According to PBEsol on HSE06 geometries, a defect pair of substitutional titanium on the aluminum site and hydrogen in an interstitial position in aluminum nitride (charge -1, spin 1/2, about Cs symmetry, nucleus: Al with 4 N at 1.85 to 1.91 Å, 3.22 Å from the atom with the most spin) has a quadrupole coupling constant CQ(²⁷Al) of -3.99 MHz and an atomic spin population (Voronoi partitioning) of 0.009 electrons.

According to DD-PBE0 on HSE06 geometries, Sc on Al's site in α-Al2O3 in R-3c (charge +1, spin 1/2, about C1 symmetry, nucleus: Al with 5 O at 1.78 to 1.97 Å, 2.4 Å from the atom with the most spin) has a quadrupole coupling constant CQ(²⁷Al) of 6.37 MHz and an atomic spin population (Voronoi partitioning) of 0.001 electrons.